Simulation summary

According to r²SCAN, a neutral missing O atom in thortveitite-type scandium pyrosilicate (2c position, (x, y, z) = (0, 0, 0.5), oxygen-rich environment) has an E$_f$ of 5.6 eV.
At the r²SCAN level, a neutral O vacancy in breyite (CaSiO3) [P-1] (site 2i at 0.25 0.9 0.61, O-rich) shows an E$_f$ of 5.8 eV.